{"compound": "InSbSeTe2", "space_group": "No. 166", "system": "R-3m order with 0% unlike pairs", "method": "vdW-DF2", "remark": "doubtful: it includes the strain energy of another functional's geometry", "energy relative to the R-3m ordering with 33% unlike pairs [meV atom⁻¹]": 7.439}